crystal, space group, method, result
Rb2BiWO4(PO4), "Ibca, orthorhombic", DFT (r2SCAN), mean Rb Bader volume 26.9 Å³; mean Bi Bader volume 16.4 Å³; mean W Bader volume 12.2 Å³; mean P Bader volume 2.8 Å³; mean O Bader volume 17.5 Å³
Ni2CuGa2, "P4/mbm, tetragonal", DFT (r2SCAN), mean Ni Bader volume 12.3 Å³; mean Cu Bader volume 13.2 Å³; mean Ga Bader volume 12.2 Å³